YRuZn2 (I4/mmm), neutral Zn vacancy, 32-atom cell by WC -> density of states N(E) averaged over approximately EF ± 0.4 eV 0.403 states/eV per atom
W₃TaS₅Se₃ (P3m1, No. 156) by DFT (LDA) -> density of states N(E) averaged over approximately EF ± 0.4 eV 0.190 states/eV per atom
MgCu6O8 (Fm-3m), neutral O vacancy, 30-atom cell by MVS -> density of states N(E) averaged over approximately EF ± 0.4 eV 0.472 states/eV per atom
Rh₅VTi₆ (C2/m, No. 12), substitutional gold impurity at the rhodium site (Au_{Rh}) (next to 4 Rh, 8 Ti and 2 V), substituted fraction x = 1/15 by DFT-PBEsol -> density of states N(E) averaged over approximately EF ± 0.4 eV 0.942 states/eV per atom
cubic AlPt₃, substitutional palladium impurity at the aluminum site (Pd_{Al}), 6.25% Pd-doped by DFT-r2SCAN -> density of states N(E) averaged over approximately EF ± 0.4 eV 0.644 states/eV per atom
Nb₂ScSi₂ (P4/mbm, No. 127), neutral niobium antisite on the scandium site (Nb_{Sc}), periodic cell with 30 atoms by rMS-RPBEl (remark: doubtful) -> density of states N(E) averaged over approximately EF ± 0.4 eV 0.415 states/eV per atom
VMo₃S₄Te₄ (Imm2, No. 44), neutral sulfur-site vacancy (v_{S}) (next to 2 Mo and 1 V), periodic cell with 24 atoms by HSEsol -> density of states N(E) averaged over approximately EF ± 0.4 eV 0.101 states/eV per atom
Sn₉Y₂Sr (P4/mmm, No. 123), substitutional antimony impurity at the tin site (Sb_{Sn}) (site 1 of 4), substituted fraction x = 1/18 by DFT-HSE06 -> density of states N(E) averaged over approximately EF ± 0.4 eV 0.443 states/eV per atom
Pd6Ge2S (P31m) by HISS -> density of states N(E) averaged over approximately EF ± 0.4 eV 0.301 states/eV per atom
Ta6S11Br (P31m), middle pair by OFR2 -> density of states N(E) averaged over approximately EF ± 0.4 eV 0.532 states/eV per atom
SnGa₃Ba₂ (Pmm2, No. 25), substitutional antimony impurity at the tin site (Sb_{Sn}), substituted fraction x = 1/4 by OFR2 -> density of states N(E) averaged over approximately EF ± 0.4 eV 0.451 states/eV per atom
Bi₃Se₃O (P6₃/m, No. 176), neutral bismuth antisite on the selenium site (Bi_{Se}), periodic cell with 28 atoms by r2SCAN+SOC (remark: doubtful) -> density of states N(E) averaged over approximately EF ± 0.4 eV 0.298 states/eV per atom
CoZrSi (Pnma, No. 62), substitutional titanium impurity at the zirconium site (Ti_{Zr}), substituted fraction x = 1/8 by HSE12s -> density of states N(E) averaged over approximately EF ± 0.4 eV 0.441 states/eV per atom
RuMo₃ (Pm-3n, No. 223), neutral molybdenum-site vacancy (V_{Mo}), periodic cell with 32 atoms by HSEsol -> density of states N(E) averaged over approximately EF ± 0.4 eV 0.806 states/eV per atom
Cu₂SrO₃ (Cmmm, No. 65), substitutional cobalt impurity at the copper site (Co_{Cu}), 8.33% Co-doped by DFT-HSE06 -> density of states N(E) averaged over approximately EF ± 0.4 eV 0.000 states/eV per atom, net magnetic moment of the simulation cell (spin only) 2 μB, maximum atom-resolved spin moment 2.575 μB
Mo₁₄WTa (P4/mmm, No. 123), substitutional hafnium impurity at the molybdenum site (Hf_{Mo}) (site 3 of 5), substituted fraction x = 1/28 by DFT-PBEsol -> density of states N(E) averaged over approximately EF ± 0.4 eV 0.533 states/eV per atom
As₃Se₂ (R-3m, No. 166), neutral selenium-site vacancy (V_{Se}), periodic cell with 35 atoms by rVV10 -> density of states N(E) averaged over approximately EF ± 0.4 eV 0.403 states/eV per atom
CoPd (P3m1), Ir substituting for Co (site 3 of 3), 16.7% Ir by DFT-r2SCAN -> density of states N(E) averaged over approximately EF ± 0.4 eV 0.863 states/eV per atom, spin polarisation in the vicinity of the Fermi level -50.78 %, net magnetic moment of the simulation cell (spin only) 12.48 μB, maximum atom-resolved spin moment 2.196 μB
WLiF₆ (Fm-3m, No. 225), substitutional calcium impurity at the lithium site (Ca_{Li}), substituted fraction x = 1/4 by BEEF-vdW (remark: doubtful: the average over energy may be far from the value at the Fermi level itself, and can even change the other way) -> density of states N(E) averaged over approximately EF ± 0.4 eV 0.990 states/eV per atom
NbO (niobium(II) oxide) (Pm-3m, No. 221), substitutional phosphorus impurity at the oxygen site (P_{O}), 8.33% P-doped by DFT-HSE06 -> density of states N(E) averaged over approximately EF ± 0.4 eV 0.243 states/eV per atom
AlNb₂Sc (P4/mmm, No. 123), substitutional zirconium impurity at the scandium site (Zr_{Sc}), substituted fraction x = 1/8 by rVV10 -> density of states N(E) averaged over approximately EF ± 0.4 eV 0.895 states/eV per atom
SnZr₃Te₈ (P6₃mc, No. 186), neutral zirconium-site vacancy (V_{Zr}), periodic cell with 24 atoms by DFT-r2SCAN -> density of states N(E) averaged over approximately EF ± 0.4 eV 0.343 states/eV per atom
tetragonal triuranium silicide by r2SCAN+SOC -> density of states N(E) averaged over approximately EF ± 0.4 eV 1.978 states/eV per atom
Hf3Cu4Si4 (C2/m) by r2SCAN+D3(BJ)+SOC -> density of states N(E) averaged over approximately EF ± 0.4 eV 0.370 states/eV per atom